DFT results

1. bare TiN(100) versus amorphous Si3N4 with 4.3 NH2 and 4.3 NH per nm², initial uptake of (cyclopentadienyl)tris(dimethylamido)zirconium with no inhibitor, precursor at 10 Pa: transition-state theory on rev-vdW-DF2//r2SCAN+rVV10 (no better than guessing on published processes) (remark: this method missed its lab check on sticking probabilities; first steps on ideal surfaces, not a film's selectivity; one patch of a glass that a learned potential made; the slab has a lower form; this approach missed its lab check on selectivity; uptake on TiN(100) may be too high) lg of the uptake rate on TiN(100) relative to that on Si3N4, at 150 °C 3.4, lg of the uptake rate on TiN(100) relative to that on Si3N4, at 250 °C 3.2